Simulation summary

crystal	functional	remark	result
interface of KNbO3 with BaTiO3 grown on SrTiO3(001)	a dielectric-dependent hybrid + spin-orbit coupling	the hole barrier from the first layer into the second missed its lab check	valence band step from BaTiO3 to KNbO3 -0.230 eV
interface of In0.1875Al0.8125N with Al0.125Ga0.875N grown on GaN(0001)	HSE06 + spin-orbit coupling	this method failed a lab check: barrier for holes	valence band step from Al0.125Ga0.875N to In0.1875Al0.8125N -0.275 eV
In0.125Al0.4375Ga0.4375N/In0.1875Al0.8125N on GaN(0001)	HSE06 + spin-orbit coupling	this method failed a lab check: barrier for holes	valence band step from In0.1875Al0.8125N to In0.125Al0.4375Ga0.4375N 0.160 eV
interface of Hg0.0625Mg0.9375S0.1875Te0.8125 with Hg0.5Zn0.5Te grown on Hg0.5Zn0.5Te(001)	HSE06 + spin-orbit coupling	the hole barrier from the first layer into the second missed its lab check	valence band step from Hg0.5Zn0.5Te to Hg0.0625Mg0.9375S0.1875Te0.8125 -0.848 eV